Calculated properties

According to r²SCAN, the (101) facet of PTi3 (space group P4_2/n, no. 86) has an E_surf of 2.11 J/m^2.
According to Boltzmann equation in r²SCAN, lukkulaisvaaraite (Ag2Pd14Te9) (remark: without scattering by electrons; metallic, and in good metals electrons carry most of the heat; the lattice part leaves out scattering by electrons, so may be too high) has a highest-to-lowest directional ratio of lattice thermal conductivity κl at 300 K obtained by solving the BTE with r2SCAN force constants of 1.08, a lowest principal lattice thermal conductivity at 300 K from the phonon Boltzmann equation with r2SCAN force constants of 0.77 W/(m K) and an avg. lattice thermal conductivity (LTC) at 300 K with the r2SCAN meta-GGA of 0.806 W/(m K).
At the r²SCAN+rVV10 level, HoTe (space group Pm-3m, no. 221) shows a ΔHf of -1.35 eV per atom.
At the r²SCAN with the gap of HSE06, with independent particles level, HgMg3Te4 (space group P-43m, no. 215) shows an imaginary refractive index k of the film at 532 nm of 0.23 and a film n at 532 nm of 2.98.
At the r²SCAN level, CdGaNd (space group P-62m, no. 189) (remark: 4f levels left out) shows a computed Eg of 0.00 eV.
At the r²SCAN+rVV10 level, the (11-1) facet of Cd2S3TeZn2 (space group C2, no. 5) shows an E_surf of 0.53 J/m^2.
At the the RPA on the rivals' mixture (on r²SCAN's orbitals) level, C6Yb (space group P6_3/mmc, no. 194) shows an energy relative to the competing phase assemblage in the random-phase approximation of 16 meV/atom.
At the GGA-PBEsol level, Bi2La5Sn2 (space group Cmce, no. 64) shows a bulk modulus K of 53 GPa.
According to HSE, alpha-O8S2Zr has a computed Eg of 5.49 eV.
According to r²SCAN+rVV10, BiScTe3 (space group P2/m) has a computed Eg of 0.67 eV.
According to r²SCAN, Ge2O7Tb2 (space group Fd-3m, no. 227) has a bulk modulus K of 218 GPa.
At the r²SCAN level, Cu2GaBS4 (space group I-4) shows a ρ_calc of 4.29 g cm⁻³, an E_hull (compound itself excluded from the hull) of 9 meV/atom and a cohesive energy Ec of 4.15 eV per atom.
According to DD-RSH-CAM, ScO2 (space group C2/m) has a computed bandgap difference (lowest direct − fundamental, DD-RSH-CAM) of 0.15 eV.
According to HSE, HfMgO3 (space group R-3, no. 148) has a computed Eg of 6.76 eV.
At the r²SCAN+rVV10 level, AsIn3P2 (space group Cc, no. 9) shows a ΔHf of -0.35 eV per atom.
According to r²SCAN, the (110) facet of Al2OTi3 (space group P4_132, no. 213) has an E_surf of 2.05 J/m^2.
According to r²SCAN, with independent particles, CSc2 (space group P-3m1, no. 164) (gap: HSE06, wavelength: 193, period: 100, width: 30, height: 150) has a film n at 193 nm of 1.88 and an imaginary refractive index k of the film at 193 nm of 1.51.
According to r²SCAN+rVV10, BaCuLaTe3 (space group Pnma, no. 62) has a lattice thermal conductivity κa at 300 K from r2SCAN BTE calculations of 0.93 W/(m K), a b-axis κl at T = 300 K obtained by solving the BTE with the r²SCAN functional of 1.77 W/(m K), a κL,c(300 K) from DFT (r2SCAN) + phonon BTE of 0.76 W/(m K), a phonon MFP at 50% of cumulative κL at 300 K from the Boltzmann transport equation with r2SCAN of 16.1 nm, an average LTC at 300 K excluding isotope scattering, from r2SCAN Boltzmann transport calculations of 1.16 W/(m K) and a four-phonon scattering fraction for heat-carrying modes at 300 K from the Boltzmann transport equation with r2SCAN of 10.6 %.
According to r²SCAN+rVV10, BeNaSb (space group P6_3/mmc, no. 194) has a shear modulus of 28 GPa and a tensile modulus of 68 GPa.
At the AMSET without the carriers' screening of phonons (r²SCAN's bands fitted to HSE06's, with spin-orbit coupling) level, RaNb8O14 (space group Pbam) shows an AMSET hole drift mobility at T = 600 K of 1 cm²/(V s), an AMSET power factor S²σ at optimal hole doping at 600 K of 3.1 μW/(cm K²), a p-type Seebeck coefficient S (10¹⁹ cm⁻³, 600 K, AMSET) of 562 μV K⁻¹, a peak p-type ZT at 600 K with an assumed lattice thermal conductivity of 0.18, a μh (AMSET, 600 K, second-best axis) of 1 cm²/(V s) and an inverse hole lifetime due to polar phonons in the impurity-free crystal at 600 K of 199.8 per ps.
At the r²SCAN+rVV10 level, antiperovskite AlLa3N shows a ρ_calc of 5.80 g cm⁻³, an E_hull (compound itself excluded from the hull) of -62 meV/atom, a cohesive energy Ec of 5.14 eV per atom and a DOS at the Fermi level of 0.46 per eV per atom.
According to r²SCAN+rVV10, Ag2AlBS4 (space group I-4) (temperature: 100) has a κL,c(100 K) from DFT (r2SCAN) + phonon BTE of 3.34 W/(m K).
According to r²SCAN, InMn2Pd4Sb (space group R-3m, no. 166) has a V/N of 16.4 A^3/atom.
According to r²SCAN+U, BaBi3Fe3O12Ti (space group R3, no. 146) has a r2SCAN+U BTE phonon MFP at 50% thermal conductivity accumulation at 300 K of 27.9 nm and a Γ_4ph/Γ_total of heat-carrying phonons at 300 K (r2SCAN+U, BTE) of 24.7 %.